Computed values

r2SCAN predicts that Ba<sub>2</sub>Bi<sub>2</sub>O<sub>5</sub> (P-3, trigonal) has a calculated E<sub>gap</sub> of 3.47 eV.